crystal  symmetry  system  functional  result
TaYBr₇Cl  P1, no. 1  (100)-plane biaxial strain: +1.2%  PBE+D3(BJ)  energy difference ΔE with respect to the unstrained lattice 0.331 meV atom⁻¹; mean in-plane normal stress in the tension-positive convention 0.239 GPa
TaGe2  P6222  -0.5% uniaxial strain along [0001]  SevenNet-0 (machine-learned potential)  energy difference ΔE with respect to the unstrained lattice 0.276 meV atom⁻¹; uniaxial stress (tension positive) -1.041 GPa
Zn5S2Te3  R3m  -0.75% uniaxial strain along [1-100]  DFT (PBEsol)  energy difference ΔE with respect to the unstrained lattice 0.306 meV atom⁻¹; uniaxial stress (tension positive) -0.541 GPa
InGa2N3  Cm  -1% uniaxial strain along [010]  PET-MAD-S 1.6 (machine-learned potential)  energy difference ΔE with respect to the unstrained lattice 0.876 meV atom⁻¹; uniaxial stress (tension positive) -2.292 GPa
GeSi₂O₆  C2, no. 5  +2% biaxial strain in (001), no Poisson relaxation  DFT (PBE)  energy difference ΔE with respect to the unstrained lattice 2.179 meV atom⁻¹; mean in-plane normal stress in the tension-positive convention 1.568 GPa
PbSnSeTe  P4/mmm, no. 123  +3% strain along [001], no Poisson relaxation  rev-vdW-DF2  energy difference ΔE with respect to the unstrained lattice 8.959 meV atom⁻¹; uniaxial stress (tension positive) 2.785 GPa
WSe3  P-421m  +1.6% biaxial strain in the (001) plane  PBE+D3(BJ)  energy difference ΔE with respect to the unstrained lattice 0.826 meV atom⁻¹; mean in-plane normal stress in the tension-positive convention 0.279 GPa
Ga₃AlAs₄ (gallium aluminum arsenide)  P3m1, no. 156  +1.5% biaxial strain in (0001), no Poisson relaxation  GFN1-xTB (tight binding)  energy difference ΔE with respect to the unstrained lattice 4.175 meV atom⁻¹; mean in-plane normal stress in the tension-positive convention 1.814 GPa
Ca₄GeN₄  P2₁/c, no. 14  (010)-plane biaxial strain: +1.5%  PET-OMat-S (machine-learned potential)  energy difference ΔE with respect to the unstrained lattice 3.850 meV atom⁻¹; mean in-plane normal stress in the tension-positive convention 2.549 GPa
GeSi₃  R3m, no. 160  +2% biaxial strain in (0001), no Poisson relaxation  GFN1-xTB (tight binding)  energy difference ΔE with respect to the unstrained lattice 10.25 meV atom⁻¹; mean in-plane normal stress in the tension-positive convention 3.417 GPa
Na₂HCl  R3̄m, no. 166  -2.4% biaxial strain in (0001), no Poisson relaxation  MACE-MPA-0 (machine-learned potential)  energy difference ΔE with respect to the unstrained lattice 4.980 meV atom⁻¹; mean in-plane normal stress in the tension-positive convention -1.921 GPa
SnPbSSe  R3m, no. 160  (0001)-plane biaxial strain: -0.8%  DFT-LDA  energy difference ΔE with respect to the unstrained lattice 0.880 meV atom⁻¹; mean in-plane normal stress in the tension-positive convention -0.693 GPa
InGaSeTe  R3m  -1.2% biaxial strain in the (0001) plane  PET-OMat-S+D3(BJ) (machine-learned potential)  energy difference ΔE with respect to the unstrained lattice 2.135 meV atom⁻¹; mean in-plane normal stress in the tension-positive convention -1.003 GPa
Sr2TiNbO6  P4/mmm  +1.5% biaxial strain in the (001) plane  PET-MAD-S 1.6 (machine-learned potential)  energy difference ΔE with respect to the unstrained lattice 6.541 meV atom⁻¹; mean in-plane normal stress in the tension-positive convention 5.417 GPa
Be₅ZnO₆ (beryllium zinc oxide)  Cm, no. 8  (001)-plane biaxial strain: +1%  DFT (PBE)  energy difference ΔE with respect to the unstrained lattice 1.818 meV atom⁻¹; mean in-plane normal stress in the tension-positive convention 3.983 GPa
Au-In-Sn compound AuIn₂Sn₂  C2/c, no. 15  [001] axis strained uniaxially by +3.6%  PET-OMat-S (machine-learned potential)  energy difference ΔE with respect to the unstrained lattice 2.927 meV atom⁻¹; uniaxial stress (tension positive) 1.019 GPa
SnGeSi₂O₈  P1, no. 1  [001] axis strained uniaxially by +0.8%  PET-OMat-S (machine-learned potential)  energy difference ΔE with respect to the unstrained lattice 0.318 meV atom⁻¹; uniaxial stress (tension positive) 0.739 GPa
CaMnSnO₄ (calcium manganese tin oxide)  Imma, no. 74  [100] axis strained uniaxially by +1%  rigid-ion Morse (force field)  energy difference ΔE with respect to the unstrained lattice 0.701 meV atom⁻¹; uniaxial stress (tension positive) 1.637 GPa
LaYAl2O6  I-42m  +0.8% uniaxial strain along [100]  SevenNet-0 (machine-learned potential)  energy difference ΔE with respect to the unstrained lattice 0.518 meV atom⁻¹; uniaxial stress (tension positive) 1.923 GPa
GaAlIn₃Y₃N₈  Cm, no. 8  [001] axis strained uniaxially by -1.2%  DFT-LDA  energy difference ΔE with respect to the unstrained lattice 1.027 meV atom⁻¹; uniaxial stress (tension positive) -2.162 GPa
tetragonal perovskite SnSrO₃  -  [001] axis strained uniaxially by +0.75%  DFT (PBEsol)  energy difference ΔE with respect to the unstrained lattice 0.493 meV atom⁻¹; uniaxial stress (tension positive) 1.742 GPa
Ba₃ZrTi₂O₉ (barium zirconium titanium oxide)  P4mm, no. 99  (001)-plane biaxial strain: -2%  DFT (PBEsol)  energy difference ΔE with respect to the unstrained lattice 8.958 meV atom⁻¹; mean in-plane normal stress in the tension-positive convention -5.180 GPa
low quartz (SiO₂)  -  [0001] axis strained uniaxially by +2%  AM05  energy difference ΔE with respect to the unstrained lattice 1.623 meV atom⁻¹; uniaxial stress (tension positive) 2.099 GPa
GeSi₁₃  R3m, no. 160  (0001)-plane biaxial strain: -1%  PET-OMAD-S (machine-learned potential)  energy difference ΔE with respect to the unstrained lattice 2.459 meV atom⁻¹; mean in-plane normal stress in the tension-positive convention -1.964 GPa